First-principles data

Task: estimate the PBE result for ScB5P [P4mm] (on the lattice of SmB5P).
Answer: theoretical electronic band gap 0.00 eV

Task: estimate the PBE result for AgBiSr [P6₃/mmc, hexagonal] (+2.25% [11-20]/[0001] shear strain).
Answer: E_strained − E_unstrained 0.859 meV atom⁻¹ and shear stress component 0.396 GPa

Q: What does PET-MAD-S 1.6 (machine-learned potential) give for N₂ScY [P4/mmm, tetragonal]?
A: The min. optical phonon freq. at Γ (imag. as negative) is 36.76 cm-1.

Q: What does LDA give for BiSb₃Se₂Te₄ [R3m, rhombohedral]?
A: The V/N is 29.9 Å³ per atom.

Task: estimate the PBEsol result for HfVTi2O8 [Cmm2] (+1% biaxial strain in the (100) plane).
Answer: theoretical electronic band gap 0.00 eV

Q: What does SevenNet-l3i5 (machine-learned potential) give for ordered GaAs₀.₂₅Sb₀.₇₅ [Amm2, orthorhombic] (remark: without LO-TO splitting)?
A: The highest Γ-point phonon frequency is 196 cm-1.

Measurements on Ta (Im-3m) find a density of 16600 kg/m³ (at STP).
Q: What does PBE give for hcp Ta [P63/mmc]?
A: The density ρ is 16.03 g/cm³, the average nearest-neighbour interatomic distance is 2.903 Å, the a-axis lattice constant is 2.903 Å, the lattice parameter c is 5.137 Å and the avg. NN distance at the Ta site (12 neighbors) is 2.985 Å.

Q: What does HSEsol give for N₂OTi₂ [Cmc2₁, orthorhombic] (lattice fixed to that of Ge₂N₂O)?
A: The theoretical electronic band gap is 3.12 eV.